DFT results

rev-vdW-DF2 predicts that a two-layer SnSSe on SnS₂ heterostructure in the AbC AcB stacking, with Se-Sn-S sequence from the bottom in the top layer (stacking written from the bottom layer up, anion sites capitalized, lattice mismatch fully accommodated by strain) (remark: not checked against measurements) has a ΔV (top vacuum − bottom vacuum) of -203.7 mV, an interlayer shear mode frequency in the rigid-layer approximation of 20.2 cm-1 and a wavenumber of the rigid-layer breathing mode of 30.3 cm-1.
r2SCAN+rVV10 gives 2L MoSSe (SMoSe–SeMoS, AbA BcB stacking) (biaxial strain of +4%, stacking sequence read from the bottom up, capital letters denote anions) (remark: not checked against measurements) a Γ-point valence band edge referenced to the upper vacuum level of -5.833 eV, a layer-projected weight of the valence band maximum (VBM) on layer 1 from the bottom of 42 %, a layer-projected weight of the valence band maximum (VBM) on layer 2 from the bottom of 58 %, a K-point conduction-band minimum (CBM) measured from the upper-surface vacuum level of -5.197 eV, a layer 1 character of the conduction-band minimum (bottom layer = 1) of 100 % and a layer 2 character of the conduction-band minimum (bottom layer = 1) of 0.00 %.
r²SCAN predicts that an O atom (bonded to 3 In and 1 Zn; 3.31 Å from the defect) at an O vacancy with one H 2.1 Å away (charge -1; as H on metal; the missing O was bonded to 3 In; the metals nearest to the vacant site are In at 1.7 Å, In at 1.8 Å, In at 2.2 Å, In at 3.6 Å and In at 3.9 Å) in amorphous indium zinc oxide with an atomic In:Zn ratio of 5:1 (remark: not checked against measurements; a learned potential made the glass; the structure isn't a minimum in HSE06; metals trap two of the electrons, and in HSE06 such forms are almost never as stable as charge +1; without the cell's charged background, about 0.2 eV higher per unit of positive charge; with the core hole its sign may differ) has an O 1s binding energy shift without final-state effects, relative to the O average in the defect-free film of -0.06 eV and a defect-induced initial-state shift in the O 1s binding energy of the same atom of -0.12 eV.
RPBE at r2SCAN's lattice predicts that the nitrogen-aluminum pair (N(O)–Al(La)) in A-lanthanum oxide (charge +2, at a 4-fold site of O, C1 symmetry, local vibrational mode: the 2nd highest of 5) (remark: its lab check passed, but had no case like this) has a harmonic wavenumber of 699 cm-1.
r²SCAN predicts that gallium antimonide (GaSb) in F4̄3m (under uniaxial compression along [111], all other stress components relaxed) has a transverse strain ε_⊥ orthogonal to [11̄0] and the load under an applied compressive strain of 12% of 3.2 % and a transverse strain ε_⊥ orthogonal to [11̄0] and the load under an applied compressive strain of 14% of 3.8 %.
ωB97X-D3(BJ) gives the transition structure for OsO₃(NH₂NH)(OH) formation by gas-phase addition of N₂H₄ to OsO₄ (singlet-state reaction) an interatomic distance R(H-N) of the cleaving bond of 1.38 Å, a Mayer bond order of the scissile hydrogen–nitrogen bond of 0.37, a bond-forming Os···N distance of 2.23 Å, an Os–N Mayer bond order (forming bond) of 0.70, a bond-forming H···O distance of 1.13 Å and a H–O Mayer bond order (forming bond) of 0.60.
PBEsol ΔSCF on r2SCAN+rVV10 geometries gives a surface Ni atom (bonded to 9 Ni, and to S of the adsorbate; 0.1 Å above the adsorbate-free surface's top heavy atom; one of 2 alike) beside reacted EtSH (split into C2H5S (on Ni) and H (on Ni)) on adsorbate-free Ni (111) facet (at a coverage of 1.20/nm²) (remark: its lab check passed, but had no case like this; other products may be lower; about the mean of a spin-split line) a ΔE_B(Ni 2p3/2) relative to the substrate line of -0.05 eV.
r²SCAN predicts that Sb on Si's site next to Se on Si's site in diamond cubic Si in Fd-3m (in its lowest form at each charge) has a lowest of the three principal elastic dipole components, charge +1, Fermi level pinned to the VBM (positive = lattice dilation) of 6.4 eV, a median eigenvalue of P_ij for q = +1 and E_F = E_v (positive = lattice expansion) of 6.4 eV and a maximum eigenvalue of the elastic dipole tensor P_ij for q = +1 and E_F = E_VBM (positive = expansive) of 16.9 eV.
PBEsol gives the solute Au on the (110) surface of molybdenum (Mo) in Im3̄m (substitutional Au on a top-layer Mo site at the step foot of unreconstructed vicinal (5 4 1̄), 11.5 Å wide terraces, one Au every 8.1 Å along the [11̄1] step direction) (remark: converged only to about 0.04 eV) a work function change relative to the clean surface of 0.04 eV.
r²SCAN gives an As dangling bond (backed by two Ga and one Al) with added NH2 near the interface of Al2O3 on As-terminated GaAs(001) (bottom As-terminated (001) GaAs/Al₂O₃ interface #2, site 1.0 Å into GaAs) (remark: one site in one model; the site was built around H, so may be tight; a lower structure may be missing; the passivant also bonds to other atoms; includes a wider rearrangement of the stack; not checked against measurements) a binding energy (positive if bound) relative to a free NH₂ radical, charge +1 before and after of 0.37 eV.
r2SCAN ΔSCF gives the vacancy-germanium pair (V(C)–Ge(Si)) in 4H-silicon carbide in P6₃mc (4H polytype, charge 0, on the C site with 4 Si at 1.89 Å and the Si site with 4 C at 1.89 to 1.90 Å, atom: C with 3 Si at 1.87 to 1.90 Å and 1 Ge at 2.10 Å, 2.1 Å from the defect) (remark: such values missed their lab check) a ΔE_B(C 1s) relative to the same site in the perfect lattice of 0.14 eV, a C 1s XPS chemical shift vs. the mean of all carbon sites in the defect-free crystal of 0.11 eV, an initial-state contribution to the C 1s core-level shift relative to the same site in the perfect crystal of 0.45 eV and a final-state relaxation contribution to the C 1s BE shift from the perfect-lattice value at the same site of -0.31 eV.
DD-PBE0 on HSE06 geometries gives Cl on O's site next to Sc on Zr's site in monoclinic ZrO2 in P21/c (charge -1, spin 1/2, on the O site with 3 Zr at a mean 2.09 Å, about C1 symmetry, nucleus: Zr with 6 O at 2.11 to 2.28 Å and 1 Cl at 2.44 Å, with the most spin) (remark: not checked against measurements) a quadrupolar coupling constant of ⁹¹Zr of -20.9 MHz.